Computed values

r²SCAN+rVV10 on rev-vdW-DF2 geometries run on adsorbate-free Cu(111) surface, ordered monolayer of the thiol C11H24S (R-SH → RS* + ½ H2, R = undecyl), 5.21 molecules per nm², 2 per cell (remark: not checked against measurements) finished: bare-substrate work function = 4.95 eV